Computed values

compound; symmetry; system; method; remark; relaxation energy (charge +4, from the geometry of charge +3) [eV]; Huang Rhys factor (charge +4, from the geometry of charge +3); effective phonon energy (charge +4, along the +4/+3 configuration coordinate) [meV]; effective phonon energy (charge +3, along the +4/+3 configuration coordinate) [meV]
β-Ga2O3; C2/m, no. 12; C atom occupying an O lattice site (C_O), on O bonded to 3 Ga at 1.91 Å on average, magnetization 0 μB per cell at charge +4 and 1 μB per cell at charge +3, not the lowest-energy form at charge +4; DFT-r2SCAN; "it has rearranged away from the named sites; one charge is never the lowest (negative U); an unsure charge correction; such values missed their lab check"; 1.46; 38; 33; 36